magnesium carbodiimide (MgCN2) [R-3m] was studied in PBEsol, where its volume per atom equals 10.8 Å3/atom.